Calculations on ordered Cs₀.₅Rb₁.₅PBr₅ (space group Pmm2) (pressure: 1 GPa) with PBEsol yield an average volume per atom of 32.7 Å³ per atom.
Calculations on FeCoPtAu₅ (space group Pmm2) with PBEsol yield a magnetic moment of 0.63 Bohr magnetons per atom.